DFT results

When KIn4(PF6)4Br in I4 is calculated with r2SCAN, the formation energy is -2.6 eV per atom. We ran r²SCAN+U on CsHf2V3O12 in R-3c and found that its formation energy is -2.9 eV per atom.